Computed values

Task: estimate the DFT (r2SCAN) result for Ag5Zn2Al (Pbam).
Answer: magnitude of e²qQ/h at the Al site 1.71 MHz and highest ν_NQR(Al) 0.500 MHz

Task: estimate the DFT (r2SCAN) result for NiZn5 (P-62m).
Answer: ratio of absorption cross-section to particle volume for a small sphere suspended in water at wavelengths of 400 to 700 nm 11 μm²/μm³ and ratio of absorption cross-section to particle volume for a small sphere suspended in water at wavelengths of 700 to 1350 nm 4.9 μm²/μm³

Q: What does r2SCAN+rVV10 give for HgAl2TeSe3 (P1)?
A: The VBM-referenced center of mass of the occupied Te 5p partial DOS is -1.79 eV, the 4p orbital population per Se atom (occupied states) is 4.7 and the VBM-referenced center of mass of the occupied Se 4p partial DOS is -2.32 eV.

Q: What does DFT (r2SCAN) give for Fe2Rh4Pt3 (P-1)?
A: The average QTAIM charge of Fe is 0.84 e, the average QTAIM charge of Rh is -0.07 e and the average QTAIM charge of Pt is -0.47 e.

Task: estimate the DFT (r2SCAN) result for VCr2Ga (Ama2).
Answer: G 80.3 GPa, elastic modulus (E) 191 GPa, Poisson's ratio 0.19, volumetric mass density 6.64 g/cm^3, bulk modulus under hydrostatic loading 104 GPa and AU 0.05

Task: estimate the r2SCAN+rVV10 result for C7H11NOS (P-1).
Answer: electron effective mass at 16° from the a axis 1.8 mₑ, conduction-band effective mass 18° off the ac-plane normal 3.9 mₑ and electron effective mass in a direction tilted 5 degrees from the perpendicular to the ab plane 23 mₑ

Q: What does DFT (r2SCAN) give for TiO2 (Pnma)?
A: The nearest-neighbour Ti–O distance is 1.77 Å.

Q: What does DFT (r2SCAN) give for CaCoAgGe (P4/nmm)?
A: The magnetic moment is 0.00 μB per atom.

Q: What does DFT (r2SCAN) give for Ca2AuIn (P4/mmm)?
A: The real part of the dielectric function at 633 nm is -7.3 and the ε″(633 nm) is 6.2.

Task: estimate the DFT (r2SCAN) result for K3Ir2O6 (R-3).
Answer: formation energy per atom -1.28 eV per atom

Task: estimate the DFT (r2SCAN) result for NiPt6Zn5 (Immm).
Answer: elastic modulus c11 280 GPa, elastic modulus c12 170 GPa, elastic modulus c13 156 GPa, elastic modulus c22 233 GPa, elastic modulus c23 175 GPa and elastic modulus c33 277 GPa

Task: estimate the DFT (r2SCAN) result for YMg3Pt12 (P4/mmm).
Answer: formation energy per atom -0.72 eV per atom

Task: estimate the DFT (r2SCAN) result for Ag6AuBi (P4/mmm).
Answer: Vzz at the Bi nucleus 15.9 ×10²¹ V/m², EFG asymmetry (Bi) 0.00, magnitude of e²qQ/h at the Bi site 163 MHz and highest ν_NQR(Bi) 27.1 MHz

Task: estimate the DFT (r2SCAN) result for Co3IrSi2 (Pmc21).
Answer: magnetic moment 0.00 μB per atom

Task: estimate the r2SCAN shifted to the HSE06 gap result for Na2Li2OsO6 (P-31m).
Answer: no(589 nm) 2.87 and refractive index nc at 589 nm 2.61

Task: estimate the DFT (r2SCAN) result for Fe3CuAl4 (P4/mmm).
Answer: average QTAIM charge of Fe -1.70 e, average QTAIM charge of Cu -1.30 e and average QTAIM charge of Al 1.60 e

Task: estimate the DFT (r2SCAN) result for YPt2GeSi (P4/nmm).
Answer: bare Drude plasma energy 4.89 eV, lowest bare plasma energy over all polarisations 3.36 eV, lowest plasmon energy ħω_pl 18.00 eV, plasmonic quality factor −ε1/ε2 at 633 nm 0.35, solar absorptance αs (opaque) 41 % and visible transmittance T_vis at a film thickness of 10 nm 37 %

Task: estimate the r2SCAN+rVV10 result for Sr2LaSe3 (P-3m1) (remark: metallic, and in good metals electrons carry most of the heat).
Answer: B/G 1.65, longitudinal wave speed cL 4.40 km s⁻¹, transverse elastic wave velocity vt 2.55 km s⁻¹, Debye velocity 2.83 km s⁻¹, Debye temperature θD 273 K and κL,min 0.55 W m⁻¹ K⁻¹

Q: What does DFT (r2SCAN) give for Y3Pd4Sn (Pm)?
A: The CIELAB lightness L* is 76, the CIELAB a* is 3, the b* value is 8 and the metric chroma C*ab is 8.

Task: estimate the DFT (r2SCAN) result for Li2LaTa2O7 (I4/mmm).
Answer: magnitude of e²qQ/h at the La site 3.74 MHz, highest ν_NQR(La) 0.802 MHz, Vzz at the Ta nucleus -5.08 ×10²¹ V/m², EFG asymmetry (Ta) 0.00, magnitude of e²qQ/h at the Ta site 389 MHz and highest ν_NQR(Ta) 83.4 MHz

Q: What does DFT (r2SCAN) give for FeRhCu2 (I-4m2)?
A: The formation energy per atom is -0.03 eV per atom.

Task: estimate the r2SCAN+rVV10 result for SmPoCl (P4/nmm) (remark: 4f levels left out).
Answer: E_hull 0.0 meV atom⁻¹, volumetric mass density 7.98 g/cm^3 and ΔEf with SOC -1.941 eV per atom

Task: estimate the r2SCAN+rVV10 result for Rb2ThI5Br (I4mm).
Answer: E_hull 33 meV atom⁻¹, atomization energy per atom 3.49 eV per atom, volumetric mass density 4.59 g/cm^3 and ΔEf with SOC -1.616 eV per atom

Q: What does r2SCAN+rVV10 give for C6H4Cl3CsN2O3 (P21/m)?
A: The nearest-neighbour Cs–O distance is 3.09 Å.